transition-state theory on rev-vdW-DF2//r2SCAN+rVV10 (no better than guessing on published processes) predicts that the initial uptake of MoOF4 after the inhibitor (dimethylamino)trimethylsilane (100 Pa; a layer with a one-molecule gap in each cell wherever it stays) on clean TiN(100) versus amorphous SiO2 with a surface OH density of 4.1 per nm² (precursor at 10 Pa) (remark: this method missed its lab check on sticking probabilities; first steps on ideal surfaces, not a film's selectivity; one patch of a glass that a learned potential made; the slab has a lower form; this approach missed its lab check on selectivity) has a log10 of the uptake rate ratio, TiN(100) versus SiO2, 250 °C of 7.2.